Calculated properties

compound & case & functional & remark & result \\
\hline
Au on Ta's site in amorphous Cu50Ta50 & mean over sites & PBEsol on r2SCAN geometries & not checked against measurements; a learned potential made the glass; only 2 sites gave a value; sites were chosen for an easy hop of the host's atom & impurity–vacancy binding energy with a neighboring V_Ta (positive values mean attraction) 0.01 eV; energy barrier for hopping into an adjacent Ta vacancy 0.48 eV \\
Ir_Ta in a-Ir₄₅Ta₅₅ & averaged over sites & DFT-r2SCAN & not checked against measurements; a learned potential made the glass; only 2 sites gave a value; sites were chosen for an easy hop of the host's atom & impurity–vacancy binding energy with a neighboring V_Ta (positive values mean attraction) -0.84 eV; energy barrier for hopping into an adjacent Ta vacancy 0.70 eV \\
Ru_Ta in a-Ta₄₀W₃₅Si₂₅ & averaged over sites & DFT-r2SCAN & not checked against measurements; a learned potential made the glass; only 2 sites gave a value; sites were chosen for an easy hop of the host's atom & impurity–vacancy binding energy with a neighboring V_Ta (positive values mean attraction) -0.17 eV; energy barrier for hopping into an adjacent Ta vacancy 1.12 eV; relative activation energy for vacancy hopping vs Ta (barrier difference less binding) 0.35 eV \\
Ti_Ta in a-Ta₅₀Si₂₀N₃₀ & averaged over sites & RPBE on r2SCAN geometries & not checked against measurements; a learned potential made the glass; sites were chosen for an easy hop of the host's atom & impurity–vacancy binding energy with a neighboring V_Ta (positive values mean attraction) 0.00 eV; energy barrier for hopping into an adjacent Ta vacancy 1.10 eV; relative activation energy for vacancy hopping vs Ta (barrier difference less binding) -0.51 eV \\
Pt_Ta in a-Ta₂N & averaged over sites & DFT-r2SCAN & not checked against measurements; a learned potential made the glass; some hops differ from the host atom's; only 1 site gave a value; sites were chosen for an easy hop of the host's atom & impurity–vacancy binding energy with a neighboring V_Ta (positive values mean attraction) 0.28 eV; relative activation energy for vacancy hopping vs Ta (barrier difference less binding) -0.44 eV \\
Re on Ta's site in amorphous Ta4N5 & mean over sites & DFT-r2SCAN & not checked against measurements; a learned potential made the glass; sites were chosen for an easy hop of the host's atom & impurity–vacancy binding energy with a neighboring V_Ta (positive values mean attraction) -0.33 eV; energy barrier for hopping into an adjacent Ta vacancy 1.44 eV; relative activation energy for vacancy hopping vs Ta (barrier difference less binding) 0.54 eV \\
Mg on Ta's site in amorphous TaC & mean over sites & PBEsol on r2SCAN geometries & not checked against measurements; a learned potential made the glass; some hops differ from the host atom's; some hops don't start from their lowest state; sites were chosen for an easy hop of the host's atom & impurity–vacancy binding energy with a neighboring V_Ta (positive values mean attraction) 0.20 eV \\
Sn_Ta in a-Ta₇₅Si₂₅ & averaged over sites & PBEsol on r2SCAN geometries & not checked against measurements; a learned potential made the glass; only 2 sites gave a value; sites were chosen for an easy hop of the host's atom & impurity–vacancy binding energy with a neighboring V_Ta (positive values mean attraction) 0.27 eV \\
Y on Ta's site in amorphous Ta2N & mean over sites & DFT-r2SCAN & not checked against measurements; a learned potential made the glass; only 2 sites gave a value; sites were chosen for an easy hop of the host's atom & impurity–vacancy binding energy with a neighboring V_Ta (positive values mean attraction) 1.53 eV \\
Ru_Ta in a-TaB₂ & averaged over sites & RPBE on r2SCAN geometries & not checked against measurements; a learned potential made the glass; sites were chosen for an easy hop of the host's atom & impurity–vacancy binding energy with a neighboring V_Ta (positive values mean attraction) -0.02 eV; energy barrier for hopping into an adjacent Ta vacancy 0.99 eV; relative activation energy for vacancy hopping vs Ta (barrier difference less binding) -0.83 eV \\
Mo_Ta in a-Ta₃₆Si₁₄N₅₀ & averaged over sites & DFT-r2SCAN & not checked against measurements; a learned potential made the glass; only 1 site gave a value; sites were chosen for an easy hop of the host's atom & impurity–vacancy binding energy with a neighboring V_Ta (positive values mean attraction) -0.82 eV \\
W_Ta in a-Ru₃₇Ta₃₇N₂₆ & averaged over sites & DFT-r2SCAN & not checked against measurements; a learned potential made the glass; some hops differ from the host atom's; only 2 sites gave a value; sites were chosen for an easy hop of the host's atom & impurity–vacancy binding energy with a neighboring V_Ta (positive values mean attraction) 0.07 eV; relative activation energy for vacancy hopping vs Ta (barrier difference less binding) 0.10 eV \\
W_Ta in a-Ta₅₀C₂₅N₂₅ & averaged over sites & PBEsol on r2SCAN geometries & not checked against measurements; a learned potential made the glass; sites were chosen for an easy hop of the host's atom & impurity–vacancy binding energy with a neighboring V_Ta (positive values mean attraction) -0.12 eV; energy barrier for hopping into an adjacent Ta vacancy 1.56 eV; relative activation energy for vacancy hopping vs Ta (barrier difference less binding) 0.35 eV \\
Ti on Ta's site in amorphous Ta50C25N25 & mean over sites & RPBE on r2SCAN geometries & not checked against measurements; a learned potential made the glass; sites were chosen for an easy hop of the host's atom & impurity–vacancy binding energy with a neighboring V_Ta (positive values mean attraction) -0.12 eV; energy barrier for hopping into an adjacent Ta vacancy 0.72 eV; relative activation energy for vacancy hopping vs Ta (barrier difference less binding) -0.41 eV \\
Ag_Ta in a-Ta₅₀N₃₂O₁₈ & averaged over sites & DFT-r2SCAN & not checked against measurements; a learned potential made the glass; some hops differ from the host atom's; sites were chosen for an easy hop of the host's atom & impurity–vacancy binding energy with a neighboring V_Ta (positive values mean attraction) 0.05 eV \\